Computed values

Task: estimate the HSE06 result for Ti3Ge (Pm-3m).
Answer: calculated band gap 0.00 eV

Q: What does HSE06 give for LaInOSe2 (P4/nmm)?
A: The calculated band gap is 1.85 eV.

Task: estimate the HSEsol result for TaCu5Al4 (P4/mmm).
Answer: calculated band gap 0.00 eV

Task: estimate the HISS result for Ga5N3As2 (R3m) (pressurized to 5 GPa).
Answer: calculated band gap 0.00 eV